Computed values

With GGA-PBEsol, we obtain for ordered W0.25Mo0.75N (space group P-6m2, no. 187) (-4.5% axial strain along [0001] at fixed cross-section) a density of states within about 0.2 eV of the Fermi level of 0.353 states/eV per atom, an energy relative to the unstrained cell of 56.32 meV/atom and a uniaxial stress, positive in tension of -41.45 GPa.
With LDA, we obtain for In2VCS (space group P-6m2, no. 187) a density of states within about 0.2 eV of the Fermi level of 0.637 states/eV per atom and a largest spin moment on one atom of 0.000 μB.
Calculations on NiAg (space group R-3m) (at 1.5 GPa) with GGA-PBEsol (remark: doubtful) yield a density of states within about 0.2 eV of the Fermi level of 0.977 states/eV per atom and a spin polarisation near the Fermi level of -49.10 %.
Calculations on LuIn2Ge (space group P4/mmm, no. 123) with GGA-PBE yield a density of states within about 0.2 eV of the Fermi level of 0.404 states/eV per atom and a mean Fermi velocity of 7.499 10⁵ m/s.
Calculations on MnFePt6 (space group P4/mmm) (-1.6% biaxial strain in the (100) plane) with GGA-PBE yield a density of states within about 0.2 eV of the Fermi level of 0.806 states/eV per atom, a spin polarisation near the Fermi level of 2.19 % and a largest spin moment on one atom of 3.765 μB.
Calculations on a sheet of TiVS4 (on the lattice of HfVS4) with GGA-PBE yield a density of states within about 0.2 eV of the Fermi level of 0.523 states/eV per atom, a spin polarisation near the Fermi level of 94.14 % and a largest spin moment on one atom of 1.032 μB.
Calculations on CuAuO2 (space group R-3m, no. 166) with GGA-PBEsol (remark: doubtful: the run may have ended in a false, metastable or unconverged electronic or spin state) yield a density of states within about 0.2 eV of the Fermi level of 0.863 states/eV per atom, a mean Fermi velocity of 2.804 10⁵ m/s and a largest spin moment on one atom of 0.004 μB.
Calculations on cubic Laves phase TiCo2 with GGA-PBEsol yield a density of states within about 0.2 eV of the Fermi level of 1.345 states/eV per atom.
With r²SCAN, we obtain for Al2Ni (space group P-3m1, no. 164) a density of states within about 0.2 eV of the Fermi level of 0.359 states/eV per atom and a mean Fermi velocity of 6.611 10⁵ m/s.
Calculations on ZrSe2 (space group Fm-3m) with rev-vdW-DF2 (remark: doubtful) yield a density of states within about 0.2 eV of the Fermi level of 0.480 states/eV per atom.
With r²SCAN, we obtain for Sn2Ge3Pb3 (space group P3m1, no. 156) (remark: doubtful) a density of states within about 0.2 eV of the Fermi level of 0.185 states/eV per atom.
With GGA-PBEsol, we obtain for WNbS4 (space group P-6m2, no. 187) a density of states within about 0.2 eV of the Fermi level of 0.426 states/eV per atom.
With GGA-PBE, we obtain for Sr2WReO6 (space group Fm-3m, no. 225) a density of states within about 0.2 eV of the Fermi level of 0.308 states/eV per atom.
Calculations on Hf2CrN3 (space group P-3m1, no. 164) with GGA-PBEsol (remark: not the ground state) yield a density of states within about 0.2 eV of the Fermi level of 0.330 states/eV per atom, a spin polarisation near the Fermi level of -7.88 % and a largest spin moment on one atom of 1.913 μB.
Calculations on Ru2Ni2CuAl5 (space group P2/m, no. 10) (-1.2% strain applied along the [001] axis) with GGA-PBEsol yield a density of states within about 0.2 eV of the Fermi level of 0.359 states/eV per atom and an energy relative to the unstrained cell of 1.132 meV/atom.
Calculations on SrSnI2 (space group P-3m1, no. 164) with GGA-PBEsol yield a density of states within about 0.2 eV of the Fermi level of 0.729 states/eV per atom and a mean Fermi velocity of 3.721 10⁵ m/s.
Calculations on LiGaGe (space group P63mc, no. 186) ((0001) in-plane biaxial strain of +2%, no out-of-plane cell relaxation) with GGA-PBE yield a density of states within about 0.2 eV of the Fermi level of 0.104 states/eV per atom.
Calculations on SiGe (space group I-4m2) with LDA (VWN) yield a density of states within about 0.2 eV of the Fermi level of 0.381 states/eV per atom and a mean Fermi velocity of 13.16 10⁵ m/s.
Calculations on GaBAsSb (space group Pmm2, no. 25) with r²SCAN yield a density of states within about 0.2 eV of the Fermi level of 0.028 states/eV per atom.
Calculations on Li2AgIn (space group F-43m, no. 216) with GGA-PBE yield a density of states within about 0.2 eV of the Fermi level of 0.330 states/eV per atom and a mean Fermi velocity of 10.17 10⁵ m/s.
Calculations on Nb2RuCu (space group P4/mmm) (-3% uniaxial strain along [001], other dimensions held) with GGA-PBEsol yield a density of states within about 0.2 eV of the Fermi level of 0.772 states/eV per atom, a mean Fermi velocity of 3.140 10⁵ m/s, an energy relative to the unstrained cell of 11.71 meV/atom and a uniaxial stress, positive in tension of -8.244 GPa.
Calculations on Ti3NiSi4 (space group Pm) (+0.75% uniaxial strain along [001]) with GGA-PBEsol yield a density of states within about 0.2 eV of the Fermi level of 0.582 states/eV per atom.
Calculations on NiCu2Ag (space group P4/mmm, no. 123) (in the NiCu2Zn lattice) with WC yield a density of states within about 0.2 eV of the Fermi level of 0.490 states/eV per atom and a largest spin moment on one atom of 0.000 μB.
Calculations on Ge2Mo3C3Sn2 (space group P3m1, no. 156) with r²SCAN yield a density of states within about 0.2 eV of the Fermi level of 0.490 states/eV per atom.
Calculations on SnGe2C2 (space group R3m, no. 160) with GGA-PBE yield a density of states within about 0.2 eV of the Fermi level of 0.293 states/eV per atom.
With GGA-PBEsol, we obtain for YPd2B2C (yttrium palladium borocarbide) (space group I4/mmm, no. 139) (in the YNi2B2C lattice) a density of states within about 0.2 eV of the Fermi level of 0.350 states/eV per atom, a Drude plasma energy (mean over directions) of 5.275 eV, a Drude plasma energy (in the basal plane) of 5.001 eV, a Drude plasma energy (along c) of 5.784 eV, a resistivity times mean free path, ρλ (mean over directions) of 10.63 10⁻¹⁶ Ω m² and a resistivity times mean free path, ρλ (in the basal plane) of 11.30 10⁻¹⁶ Ω m².
With optB88-vdW, we obtain for AuAsPF (space group P3m1, no. 156) (in the AuSbPF lattice) a density of states within about 0.2 eV of the Fermi level of 0.654 states/eV per atom and a mean Fermi velocity of 3.324 10⁵ m/s.
With SCAN, we obtain for HfMo2Nb2N5 (space group I4mm) (remark: doubtful) a density of states within about 0.2 eV of the Fermi level of 0.362 states/eV per atom.
With GGA-PBEsol, we obtain for ordered Ge0.75Sn0.25C (space group P3m1, no. 156) a density of states within about 0.2 eV of the Fermi level of 0.227 states/eV per atom.
With r²SCAN, we obtain for InFeO3 (space group Pm-3m, no. 221) a density of states within about 0.2 eV of the Fermi level of 0.435 states/eV per atom, a spin polarisation near the Fermi level of -36.67 % and a largest spin moment on one atom of 3.052 μB.
Calculations on BaSrTi2Se6 (space group P4/mmm, no. 123) (external pressure of 4 GPa) with LDA (remark: doubtful) yield a density of states within about 0.2 eV of the Fermi level of 0.333 states/eV per atom.
With GGA-PBEsol, we obtain for Fe5Ni (space group Cmmm) (-0.5% uniaxial strain along [100]) a density of states within about 0.2 eV of the Fermi level of 1.038 states/eV per atom, a spin polarisation near the Fermi level of 14.24 %, a largest spin moment on one atom of 2.343 μB, an energy relative to the unstrained cell of 0.083 meV/atom and a uniaxial stress, positive in tension of -0.640 GPa.